| crystal | space group | system | functional | result |
|---|---|---|---|---|
| GeN2ScV2 | P63/mmc, No. 194 | - | r2SCAN | density ρ 5.82 g/cm^3; energy relative to the most stable decomposition products 44 meV atom⁻¹; cohesive energy 5.73 eV per atom; electronic DOS g(E_F) 0.57 per eV per atom |
| full-Heusler AlFe2Nb | - | (311) slab, no spin | r2SCAN | surface energy 3.49 J/m^2 |
| Mg3Pt | P63/mmc, No. 194 | (10-10) slab | r2SCAN | work function φ 3.37 eV |
| GaNi20V6Zn | P21/m, No. 11 | - | r2SCAN | net spin moment 0.00 μ_B/atom |
| AlAsHf2Nb3Si2 | Pnma, No. 62 | (011) slab | r2SCAN | non-dissociative CH4 adsorption energy with the r2SCAN functional -0.37 eV |
| AsS3Sc3 | I4132, No. 214 | - | r2SCAN | incompressibility 69 GPa |
| GdHfNO2 | Pnma, No. 62 | (100) slab | r2SCAN | surface energy 1.38 J/m^2 |
| Mo2NZn | P63/mmc, No. 194 | - | PBEsol | net spin moment 0.00 μ_B/atom |
| Ir2AgP2Cl | P4/nmm | - | r2SCAN | Young's modulus E 65 GPa |
| Ca10O26P6 | P1, No. 1 | - | DD-r2SCANH | difference between the lowest direct and fundamental band gaps (E_dir − E_g) in DD-r2SCANH 0.00 eV |
| GdAl23TiSi5O48 | Pm | - | HSE06 | calculated band gap 4.07 eV |
| CGa2Zr6 | P21/c, No. 14 | (001) slab | r2SCAN | surface energy 1.85 J/m^2 |